Calculated properties

Ba2Cu2SeSF2 (P4mm) / r²SCAN / first moment of the normalized barium partial phonon density of states 103 1/cm / first moment of the normalized copper partial phonon density of states 80 1/cm / first moment of the normalized selenium partial phonon density of states 134 1/cm / first moment of the normalized sulfur partial phonon density of states 205 1/cm / first moment of the normalized fluorine partial phonon density of states 237 1/cm
monazite-type lanthanum arsenate (P2₁/c) / r²SCAN / first moment of the normalized lanthanum partial phonon density of states 129 1/cm / first moment of the normalized arsenic partial phonon density of states 333 1/cm / first moment of the normalized oxygen partial phonon density of states 441 1/cm
tetragonal Rb₂CaH₄ (I4/mmm) / r²SCAN / first moment of the normalized rubidium partial phonon density of states 66 1/cm / first moment of the normalized calcium partial phonon density of states 174 1/cm / first moment of the normalized hydrogen partial phonon density of states 680 1/cm
orthorhombic Na₂Si₂S₅ (Cmcm) / r²SCAN / first moment of the normalized sodium partial phonon density of states 111 1/cm / first moment of the normalized silicon partial phonon density of states 398 1/cm / first moment of the normalized sulfur partial phonon density of states 245 1/cm